First-principles data

Within DFT (r2SCAN), an In atom (bonded to 6 O; 3.64 Å from the defect) at an O vacancy with one H 3.4 Å away (charge -1; as H on metal; the missing O was bonded to 3 In and 1 Ga; the metals nearest to the vacant site are In at 1.5 Å, In at 2.0 Å, Ga at 2.2 Å, In at 3.3 Å and Ga at 3.6 Å) in amorphous indium gallium oxide with an atomic In:Ga ratio of 1:1 (remark: not checked against measurements; a learned potential made the glass; metals trap two of the electrons, and in HSE06 such forms are almost never as stable as charge +1; without the cell's charged background, about 0.2 eV higher per unit of positive charge; with the core hole its sign may differ) is found to have an initial-state In 1s binding energy relative to the average for indium in the defect-free film of -0.08 eV and a defect-induced initial-state shift in the In 1s binding energy of the same atom of -0.06 eV.